First-principles data

1. Mg3Ca (Fm-3m, cubic), Cd-on-Mg substitution (Cd_Mg) (next to 8 Mg), 1 in 24: DFT-r2SCAN substitutional energy -0.3 eV
2. AlInCdO4 (Imma, orthorhombic), Sb-on-Cd substitution (Sb_Cd), 1 in 4: PW91 (remark: doubtful: it includes the strain energy of another functional's geometry) substitutional energy 1.8 eV